First-principles data

Q: What does transition-state theory on PBEsol give for a single Pt adatom on one layer of pseudomorphic Cu on Pt(111) (remark: not checked against measurements; the added element's arrangement is assumed; the prefactor is assumed, and may be tenfold off; only a scale, as the barrier is under 3 kT)?
A: The adatom hop rate per path along the easy diffusion direction at 250 °C is 6.7e+11 s⁻¹ and the adatom hop rate per path along the easy diffusion direction at 400 °C is 1.6e+12 s⁻¹.

Q: What does transition-state theory on RPBE with r²SCAN+rVV10's prefactor give for a single Nb adatom on bare TaC(100) (remark: the same calculation in r2SCAN+rVV10 missed its lab check on barriers)?
A: The adatom hop rate per path along the easy diffusion direction at 25 °C is 4e+08 s⁻¹, the adatom hop rate per path along the easy diffusion direction at 100 °C is 2.1e+09 s⁻¹, the adatom hop rate per path along the easy diffusion direction at 250 °C is 1.4e+10 s⁻¹ and the adatom hop rate per path along the easy diffusion direction at 400 °C is 4.2e+10 s⁻¹.

Task: estimate the transition-state theory on r²SCAN+rVV10 result for a single Au adatom on Cl-terminated Si(111) (one Cl per surface Si atom) (remark: this method missed its lab check on barriers; the adatom is metastable, as it's lower once it enters or rearranges the surface; may depend on the cell and k-mesh).
Answer: adatom hop rate per path along the easy diffusion direction at 25 °C 8.1e+08 s⁻¹, adatom hop rate per path along the easy diffusion direction at 100 °C 3.2e+09 s⁻¹, adatom hop rate per path along the easy diffusion direction at 250 °C 1.6e+10 s⁻¹ and adatom hop rate per path along the easy diffusion direction at 400 °C 3.8e+10 s⁻¹

Q: What does transition-state theory on PBEsol with r²SCAN+rVV10's prefactor give for a single W adatom on the Mo_0.75Ag_0.25 top layer of Mo(110) (remark: not checked against measurements; the adatom is metastable, as it's lower once it enters or rearranges the surface; the added element's arrangement is assumed)?
A: The adatom hop rate per path along the easy diffusion direction at 25 °C is 3.9e-17 s⁻¹, the adatom hop rate per path along the easy diffusion direction at 100 °C is 2.4e-11 s⁻¹, the adatom hop rate per path along the easy diffusion direction at 250 °C is 9.4e-05 s⁻¹ and the adatom hop rate per path along the easy diffusion direction at 400 °C is 0.43 s⁻¹.

Q: What does transition-state theory on RPBE with r²SCAN+rVV10's prefactor give for a single Ir adatom on the Au(100) surface (remark: the same calculation in r2SCAN+rVV10 missed its lab check on barriers; the adatom is metastable, as it's lower once it enters or rearranges the surface; functionals disagree on its spin)?
A: The adatom hop rate per path along the easy diffusion direction at 25 °C is 7.9e-12 s⁻¹, the adatom hop rate per path along the easy diffusion direction at 100 °C is 4.5e-07 s⁻¹, the adatom hop rate per path along the easy diffusion direction at 250 °C is 0.12 s⁻¹ and the adatom hop rate per path along the easy diffusion direction at 400 °C is 120 s⁻¹.

Task: estimate the transition-state theory on RPBE with PBEsol's prefactor result for a single Mn adatom on Rh(111) under 3% of biaxial compression (remark: not checked against measurements; only a scale, as the barrier is under 3 kT).
Answer: adatom hop rate per path along the easy diffusion direction at 100 °C 1.1e+11 s⁻¹, adatom hop rate per path along the easy diffusion direction at 250 °C 2.6e+11 s⁻¹ and adatom hop rate per path along the easy diffusion direction at 400 °C 4.1e+11 s⁻¹

Task: estimate the transition-state theory on PBEsol with r²SCAN+rVV10's prefactor result for a single Pb adatom on the W(110) surface (remark: the same calculation in r2SCAN+rVV10 missed its lab check on barriers).
Answer: adatom hop rate per path along the easy diffusion direction at 25 °C 3.8e+06 s⁻¹, adatom hop rate per path along the easy diffusion direction at 100 °C 5e+07 s⁻¹, adatom hop rate per path along the easy diffusion direction at 250 °C 9.1e+08 s⁻¹ and adatom hop rate per path along the easy diffusion direction at 400 °C 4.6e+09 s⁻¹

Q: What does transition-state theory on RPBE with r²SCAN+rVV10's prefactor give for a single W adatom on Cu(111) under 3% of biaxial compression (remark: not checked against measurements; only a scale, as the barrier is under 3 kT)?
A: The adatom hop rate per path along the easy diffusion direction at 25 °C is 3.9e+11 s⁻¹, the adatom hop rate per path along the easy diffusion direction at 100 °C is 4.8e+11 s⁻¹, the adatom hop rate per path along the easy diffusion direction at 250 °C is 6.1e+11 s⁻¹ and the adatom hop rate per path along the easy diffusion direction at 400 °C is 7.1e+11 s⁻¹.

Q: What does transition-state theory on rev-vdW-DF2 give for a single Pb adatom on a MoSe2 monolayer (remark: the same calculation in r2SCAN+rVV10 missed its lab check on barriers; the prefactor is assumed, and may be tenfold off; only a scale, as the barrier is under 3 kT)?
A: The adatom hop rate per path along the easy diffusion direction at 250 °C is 6.7e+11 s⁻¹ and the adatom hop rate per path along the easy diffusion direction at 400 °C is 1.6e+12 s⁻¹.

Q: What does transition-state theory on r²SCAN+rVV10 with PBEsol's prefactor give for an individual cobalt adatom on a two-monolayer pseudomorphic rhodium film on Ir(111) (remark: not checked against measurements; the program warned about an electronic state; the slab's magnetism may be an artefact; the added element's arrangement is assumed)?
A: The adatom hop rate per path along the easy diffusion direction at 25 °C is 3e+09 s⁻¹, the adatom hop rate per path along the easy diffusion direction at 100 °C is 1.2e+10 s⁻¹, the adatom hop rate per path along the easy diffusion direction at 250 °C is 6.2e+10 s⁻¹ and the adatom hop rate per path along the easy diffusion direction at 400 °C is 1.5e+11 s⁻¹.

Task: estimate the transition-state theory on r²SCAN+rVV10 with PBEsol's prefactor result for a single Co adatom on the Ru_0.75Cr_0.25 top layer of Ru(0001) (remark: not checked against measurements; the added element's arrangement is assumed).
Answer: adatom hop rate per path along the easy diffusion direction at 25 °C 34000 s⁻¹, adatom hop rate per path along the easy diffusion direction at 100 °C 1.3e+06 s⁻¹, adatom hop rate per path along the easy diffusion direction at 250 °C 8.6e+07 s⁻¹ and adatom hop rate per path along the easy diffusion direction at 400 °C 8.7e+08 s⁻¹

Task: estimate the transition-state theory on RPBE result for an isolated manganese adatom on the (111) surface of nickel subjected to 1.5% tensile biaxial strain (remark: not checked against measurements; only a scale, as the barrier is under 3 kT).
Answer: adatom hop rate per path along the easy diffusion direction at 25 °C 1.4e+11 s⁻¹, adatom hop rate per path along the easy diffusion direction at 100 °C 2.4e+11 s⁻¹, adatom hop rate per path along the easy diffusion direction at 250 °C 4.3e+11 s⁻¹ and adatom hop rate per path along the easy diffusion direction at 400 °C 5.9e+11 s⁻¹

Q: What does transition-state theory on r²SCAN+rVV10 give for an isolated Au adatom on the bare GaAs(110) surface (remark: this method missed its lab check on barriers)?
A: The adatom hop rate per path along the easy diffusion direction at 25 °C is 4.8e+09 s⁻¹, the adatom hop rate per path along the easy diffusion direction at 100 °C is 1.5e+10 s⁻¹ and the adatom hop rate per path along the easy diffusion direction at 250 °C is 5.2e+10 s⁻¹.

Task: estimate the transition-state theory on PBEsol with r²SCAN+rVV10's prefactor result for a single Ge adatom on Al(110) (remark: the same calculation in r2SCAN+rVV10 missed its lab check on barriers).
Answer: adatom hop rate per path along the easy diffusion direction at 25 °C 4.9 s⁻¹, adatom hop rate per path along the easy diffusion direction at 100 °C 1100 s⁻¹, adatom hop rate per path along the easy diffusion direction at 250 °C 510000 s⁻¹ and adatom hop rate per path along the easy diffusion direction at 400 °C 1.6e+07 s⁻¹

Q: What does transition-state theory on rev-vdW-DF2 with r²SCAN+rVV10's prefactor give for atomic Mg on a single PtSe2 sheet (1T polytype, isolated adatom) (remark: the same calculation in r2SCAN+rVV10 missed its lab check on barriers)?
A: The adatom hop rate per path along the easy diffusion direction at 25 °C is 1.9e+09 s⁻¹, the adatom hop rate per path along the easy diffusion direction at 100 °C is 9.8e+09 s⁻¹, the adatom hop rate per path along the easy diffusion direction at 250 °C is 6.3e+10 s⁻¹ and the adatom hop rate per path along the easy diffusion direction at 400 °C is 1.8e+11 s⁻¹.

Q: What does transition-state theory on RPBE with PBEsol's prefactor give for a single O adatom on the Zr(0001) surface (remark: the same calculation in r2SCAN+rVV10 missed its lab check on barriers; the program warned about an electronic state; the slab's magnetism may be an artefact)?
A: The adatom hop rate per path along the easy diffusion direction at 25 °C is 2.1 s⁻¹, the adatom hop rate per path along the easy diffusion direction at 100 °C is 710 s⁻¹, the adatom hop rate per path along the easy diffusion direction at 250 °C is 550000 s⁻¹ and the adatom hop rate per path along the easy diffusion direction at 400 °C is 2.2e+07 s⁻¹.

Q: What does transition-state theory on PBEsol with r²SCAN+rVV10's prefactor give for a single Sn adatom on the Zn(0001) surface (remark: the same calculation in r2SCAN+rVV10 missed its lab check on barriers; only a scale, as the barrier is under 3 kT)?
A: The adatom hop rate per path along the easy diffusion direction at 25 °C is 1.4e+11 s⁻¹, the adatom hop rate per path along the easy diffusion direction at 100 °C is 2.3e+11 s⁻¹, the adatom hop rate per path along the easy diffusion direction at 250 °C is 4.2e+11 s⁻¹ and the adatom hop rate per path along the easy diffusion direction at 400 °C is 5.8e+11 s⁻¹.

Task: estimate the transition-state theory on r²SCAN+rVV10 result for a single Al adatom on the Nb(100) surface (remark: this method missed its lab check on barriers).
Answer: adatom hop rate per path along the easy diffusion direction at 25 °C 2.1e-08 s⁻¹, adatom hop rate per path along the easy diffusion direction at 100 °C 0.00028 s⁻¹, adatom hop rate per path along the easy diffusion direction at 250 °C 14 s⁻¹ and adatom hop rate per path along the easy diffusion direction at 400 °C 5700 s⁻¹